Simulation summary

Y₃Zn₂ in P4/mbm, tetragonal by DFT-r2SCAN → mean Bader charge on yttrium atoms 1.26 e, mean Bader charge on zinc atoms -1.88 e
PbMg(CO₃)₂ in R3̄, rhombohedral by DFT-r2SCAN → mean Bader charge on lead atoms 1.54 e, mean Bader charge on magnesium atoms 1.79 e, mean Bader charge on carbon atoms 2.37 e, mean Bader charge on oxygen atoms -1.35 e